Simulation summary

With the study of doping limits (r2SCAN, against HSE06's band edges), we obtain for AgAlSnS4 (P4122) a p-type doping limit above the valence-band top of 0.79 eV and a n-type doping limit below the conduction-band bottom of -0.02 eV.

With the study of doping limits (r2SCAN+rVV10, against HSE06's band edges), we obtain for Cu2GeSeS2 (Cc) a p-type doping limit above the valence-band top of -0.48 eV, a n-type doping limit below the conduction-band bottom of 0.22 eV and a higher doping limit of 0.22 eV.

Calculations on YBi2O4Cl (P4/mmm) with the study of doping limits (r2SCAN, against HSE06's band edges) yield a p-type doping limit above the valence-band top of 0.94 eV and a n-type doping limit below the conduction-band bottom of -0.77 eV.

Calculations on Dy5Si2BO13 (No. 11) with the study of doping limits (r2SCAN, against HSE06's band edges) yield a p-type doping limit above the valence-band top of 1.64 eV and a n-type doping limit below the conduction-band bottom of 1.90 eV.

Calculations on Ca2Ge3O8 (C2/m) with the study of doping limits (r2SCAN, against HSE06's band edges) yield a p-type doping limit above the valence-band top of 1.05 eV and a n-type doping limit below the conduction-band bottom of 0.25 eV.

Calculations on strontium metaniobate (SrNb2O6) (No. 62) with the study of doping limits (r2SCAN, against HSE06's band edges) yield a p-type doping limit above the valence-band top of 1.78 eV and a n-type doping limit below the conduction-band bottom of -0.29 eV.

With the study of doping limits (r2SCAN+rVV10, against HSE06's band edges), we obtain for BiCa4Br5 (No. 12) a p-type doping limit above the valence-band top of -0.28 eV.

Calculations on AuK5P2 (No. 194) with the study of doping limits (r2SCAN+rVV10, against HSE06's band edges) yield a p-type doping limit above the valence-band top of 0.20 eV.

With the study of doping limits (r2SCAN, against HSE06's band edges), we obtain for BiLa3O6 (No. 15) a p-type doping limit above the valence-band top of 1.34 eV and a n-type doping limit below the conduction-band bottom of 0.98 eV.

With the study of doping limits (r2SCAN, against HSE06's band edges), we obtain for In5AgS8 (No. 51) a p-type doping limit above the valence-band top of 0.60 eV and a n-type doping limit below the conduction-band bottom of -0.35 eV.

With the study of doping limits (r2SCAN+rVV10, against HSE06's band edges), we obtain for ordered Mg0.8Cd0.2Te (No. 82) a p-type doping limit above the valence-band top of 0.25 eV and a n-type doping limit below the conduction-band bottom of 0.299 eV.

Calculations on Rb2Te2 (No. 189) with the study of doping limits (r2SCAN+rVV10, against HSE06's band edges) yield a p-type doping limit above the valence-band top of 0.00 eV.

Calculations on AlBi2S4Cl (No. 12) with the study of doping limits (r2SCAN+rVV10, against HSE06's band edges) yield a p-type doping limit above the valence-band top of 0.55 eV.

Calculations on HgCuAgGeTe4 (No. 82) with the study of doping limits (r2SCAN, against HSE06's band edges) yield a p-type doping limit above the valence-band top of -0.01 eV and a n-type doping limit below the conduction-band bottom of 0.106 eV.

With the study of doping limits (r2SCAN, against HSE06's band edges), we obtain for yttrium orthovanadate (YVO4) (No. 141) a p-type doping limit above the valence-band top of 0.93 eV and a n-type doping limit below the conduction-band bottom of -0.97 eV.

Calculations on Cd3SeS2 (No. 36) with the study of doping limits (r2SCAN, against HSE06's band edges) yield a p-type doping limit above the valence-band top of -0.12 eV and a n-type doping limit below the conduction-band bottom of -0.904 eV.

With the study of doping limits (r2SCAN, against HSE06's band edges), we obtain for InLaSrO4 (No. 62) a p-type doping limit above the valence-band top of 1.51 eV and a n-type doping limit below the conduction-band bottom of 1.16 eV.

Calculations on HfTeO5 (No. 9) with the study of doping limits (r2SCAN, against HSE06's band edges) yield a p-type doping limit above the valence-band top of 1.48 eV and a n-type doping limit below the conduction-band bottom of 0.52 eV.

Calculations on double perovskite MoZnBa2O6 with the study of doping limits (r2SCAN, against HSE06's band edges) yield a p-type doping limit above the valence-band top of 1.65 eV and a n-type doping limit below the conduction-band bottom of -0.19 eV.

With the study of doping limits (r2SCAN, against HSE06's band edges), we obtain for sphalerite-type cadmium telluride a p-type doping limit above the valence-band top of -0.24 eV and a n-type doping limit below the conduction-band bottom of -0.43 eV.

Calculations on In5P3Te3 (No. 17) with the study of doping limits (r2SCAN+rVV10, against HSE06's band edges) yield a p-type doping limit above the valence-band top of -0.11 eV and a n-type doping limit below the conduction-band bottom of -0.25 eV.

Calculations on HfNF (No. 14) with the study of doping limits (r2SCAN, against HSE06's band edges) yield a p-type doping limit above the valence-band top of 1.06 eV.

Calculations on YAg3Te3 (R-3) with the study of doping limits (r2SCAN+rVV10, against HSE06's band edges) yield a p-type doping limit above the valence-band top of -0.04 eV and a n-type doping limit below the conduction-band bottom of 1.08 eV.

Calculations on ordered Ga0.5Al0.5N (No. 33) with the study of doping limits (r2SCAN+rVV10, against HSE06's band edges) yield a p-type doping limit above the valence-band top of 0.17 eV and a n-type doping limit below the conduction-band bottom of -0.43 eV.

With the study of doping limits (r2SCAN+rVV10, against HSE06's band edges), we obtain for Zn2CdMg2S5 (No. 8) a p-type doping limit above the valence-band top of 0.14 eV, a n-type doping limit below the conduction-band bottom of 0.20 eV and a higher doping limit of 0.20 eV.

With the study of doping limits (r2SCAN+rVV10, against HSE06's band edges), we obtain for InYSe2 (No. 166) a p-type doping limit above the valence-band top of -0.46 eV and a n-type doping limit below the conduction-band bottom of 1.07 eV.

With the study of doping limits (r2SCAN, against HSE06's band edges), we obtain for orthorhombic ZnGeN2 (Pna21) a p-type doping limit above the valence-band top of 1.23 eV and a n-type doping limit below the conduction-band bottom of -0.02 eV.

Calculations on barium azide (Ba(N3)2) (No. 11) with the study of doping limits (r2SCAN, against HSE06's band edges) yield a p-type doping limit above the valence-band top of 2.86 eV.

With the study of doping limits (r2SCAN, against HSE06's band edges), we obtain for chalcopyrite silver aluminum sulfide a p-type doping limit above the valence-band top of -0.04 eV, a n-type doping limit below the conduction-band bottom of 1.14 eV and a higher doping limit of 1.14 eV.

With the study of doping limits (r2SCAN, against HSE06's band edges), we obtain for SnAg2Te2Se (No. 36) a p-type doping limit above the valence-band top of -0.10 eV.

Calculations on Rh2BaGe4S6 (No. 61) with the study of doping limits (r2SCAN, against HSE06's band edges) yield a p-type doping limit above the valence-band top of -0.14 eV.

Calculations on AlZnSbTe (No. 25) with the study of doping limits (r2SCAN+rVV10, against HSE06's band edges) yield a p-type doping limit above the valence-band top of -0.01 eV and a n-type doping limit below the conduction-band bottom of 0.36 eV.